Task: estimate the rev-vdW-DF2 result for the surface reaction Al(C2H5)2Cl* → Al(C2H5)2* + Cl* over θ-CuAl2(101) (Al/Cu termination) (remark: this method missed its lab check; the top lies below the separated reactants or products).
Answer: activation energy (E_a) relative to the adsorbed reactant state 0.12 eV and E_TS relative to the gas-phase reactant -1.33 eV

Task: estimate the hybrid DFT (HSE06) result for S on O's site next to interstitial H in monoclinic HfO2 (P21/c) (charge 0, spin 1/2, on the O site with 3 Hf at a mean 2.08 Å, about C1 symmetry, nucleus: O with 3 Hf at 2.08 to 2.12 Å, 4.16 Å from the atom with the most spin) (remark: this charge is never the stable one).
Answer: ¹⁷O A_iso -14.8 MHz, ¹⁷O anisotropic hfi parameter (A∥ − a)/2 -4.40 MHz, nuclear quadrupole coupling constant of ¹⁷O -1.32 MHz, quadrupolar asymmetry parameter η_Q 0.74, net unpaired spin inside the atomic Voronoi polyhedron 0.029 electrons and l = 0 projected spin population in the atom's PAW sphere 0.002 electrons

Q: What does RPBE give for an ordinary near-interfacial Si–Si bond in a SiO2-on-Si0.75Ge0.25(001) stack (Si0.75Ge0.25 strained to a_∥ = a_Si) (1.6 Å into the Si0.75Ge0.25 from interface 1, total charge 0, reaction: Si-Si + H2S → Si-SH + H-Si) (remark: one path at one site in one model; an end point may not be fully relaxed; the products have a lower arrangement; not checked against measurements)?
A: The energy of the reaction-path end point relative to the neutral site and H2S at infinite separation is 2.74 eV.

Q: What does PBEsol on rescaled r²SCAN geometries give for carbon interstitial migration in Ta4N3 (I4/mmm, No. 139) (path involves N kick-out, forming C_N) (remark: not checked against measurements; a lower path may have been missed)?
A: The E_m (3D diffusion, without ZPE) is 4.75 eV and the energy barrier to diffusion in 3D with zero-point vibrational energy from r2SCAN is 4.73 eV.

Q: What does ωB97X-D3(BJ) give for the Al(CH3)3···NH2 pre-reaction complex for gas-phase abstraction leading to Al(CH2)(CH3)2 + NH3 (calculated as a doublet)?
A: The entropy relative to the separated reactants at 298 K and 1 bar is -125.6 J/(mol K), the bond length d_Al–N of the additional bond between the two reacting species is 1.79 Å, the Mayer bond order of the additional Al–N bond between the two reactants is 1.15, the net Hirshfeld charge on the first reactant moiety is 0.21 e and the net spin population on the first reactant fragment is 0.93.

Task: estimate the PBEsol on HSE06 geometries result for Ga on Si's site next to Zr on Si's site in α-quartz SiO2 (P3221) (charge 0, spin 1/2, about C1 symmetry, nucleus: Ga with 4 O at 1.75 to 1.93 Å, part of the defect, 1.93 Å from the atom with the most spin) (remark: HSE06, which gave the structure, may spread the hole too far; the isotropic part lacks core polarization).
Answer: A_iso(⁶⁹Ga) -70.1 MHz and Ga-69 dipolar hyperfine constant A_dip (A∥ = A_iso + 2A_dip) -0.58 MHz

Task: estimate the harmonic transition-state theory on optB88-vdW//rev-vdW-DF2 result for the elementary step Al(N(CH3)2)2* + ZrCl4* → Al(N(CH3)2)2Cl* + ZrCl3* over the Al-terminated D023 ZrAl3(110) slab (remark: the same calculation in rev-vdW-DF2 missed its lab check on barriers).
Answer: log10 of the forward rate constant in site⁻¹ s⁻¹ at 200 °C and unit coverages 4.6, log10 of the forward rate constant in site⁻¹ s⁻¹ at 300 °C and unit coverages 5.9, log10 of the forward rate constant in site⁻¹ s⁻¹ at 400 °C and unit coverages 6.7 and log10 of the backward rate constant in site⁻¹ s⁻¹ at 300 °C and unit coverages 9.1

Q: What does HSE06 ΔSCF on r²SCAN+rVV10 geometries give for an O atom (bonded to H and C, and to Al of the surface; accepting an H bond from O, donating an H bond to O) of intact adsorbed MeOH on hydroxyl-terminated alpha-Al2O3(1-102) with 4.1 terminal and 4.1 bridging OH groups per square nanometer (surface coverage 0.82 nm⁻²) (remark: not checked against measurements)?
A: The O 1s core-level shift (CLS) with respect to O bonded to H and C in gas-phase MeOH is -0.58 eV.

Task: estimate the rev-vdW-DF2 result for Ni_ad on free-standing ML 2H-MoS2 at 2% tensile biaxial strain (remark: such values missed their lab check).
Answer: transition level ε(+/0) measured from the VBM -0.22 eV, transition level ε(+/0) measured down from the CBM 1.53 eV and (+1/0) charge transition level relative to the vacuum level -6.28 eV

Q: What does r²SCAN on r²SCAN+rVV10 geometries give for an O atom (bonded to H and O, and to Si of the surface) of intact adsorbed H2O2 on clean β-Si3N4(0001) surface (surface coverage 0.67 nm⁻²) (remark: the surface is metastable, as it has a lower form; at best metastable, as a reacted form is lower)?
A: The Bader atomic charge q(O) in the electronic ground state is -0.90 e.

Q: What does DD-PBE0 on HSE06 geometries give for the vacancy-silicon pair (Vac(N)–Si(Al)) in wurtzite AlN (charge -3, spin 1/2, about Cs symmetry, nucleus: Al with 4 N at 1.83 to 2.03 Å, 2.77 Å from the atom with the most spin)?
A: The net unpaired spin inside the atomic Voronoi polyhedron is -0.002 electrons.

Task: estimate the LAK on r²SCAN geometries result for a Zn atom (bonded to 4 O; 3.51 Å from the defect) at an O vacancy (charge 0; the missing O was bonded to 1 Ga and 2 Zn; nearest metals Zn at 1.6 Å, Ga at 1.6 Å, Zn at 2.1 Å, Zn at 3.3 Å and Ga at 3.3 Å) in amorphous phase of In-Ga-Zn-O with 1:1:2 cation stoichiometry (remark: such values missed their lab check; a learned potential made the glass; includes a lasting rearrangement of the glass).
Answer: ⁶⁷Zn NMR quadrupolar coupling parameter C_Q -15.4 MHz

Q: What does r²SCAN+rVV10//rev-vdW-DF2 give for the surface reaction SiFN(CH3)2* → N(CH3)2* + SiF* on the Si termination of HfSi(210) indexed with b < c < a (remark: not checked against measurements)?
A: The reaction energy for separately adsorbed reactants and products is 1.02 eV.

Q: What does RPBE on r²SCAN geometries give for an extra Ge atom in amorphous W39Si23N38 (relaxed from the largest voids, mean over sites) (remark: the same calculation in r2SCAN missed its lab check; a learned potential made the glass; the glass settled further at some sites; single hops understate the barrier to diffusion)?
A: The lowest single-hop migration barrier is 1.32 eV and the E_sol at the saddle point of the easiest hop, referenced to bulk Ge is 2.28 eV.

Q: What does binary-encounter-Bethe (BEB) theory on Hartree-Fock orbitals with an ωB97M-V threshold give for gaseous GeMe(vinyl) (name: methyl(vinyl)germanium) (remark: this method missed its lab check)?
A: The maximum total EI cross section is 11.8 Å².

Task: estimate the DFT (r2SCAN) result for Ga migration along the Ti-terminated Rh(111)/TiN(111) coincidence interface (coincidence-site match of 16:13 surface cells, θ = 13.9°, TiN strain -0.4%, -0.4%) (remark: this method missed its lab check; an idealized interface; metastable, as the host can rebuild around the defect).
Answer: ΔE(Ga_Rh–V_Rh) vs. the lowest-energy Ga configuration there 1.36 eV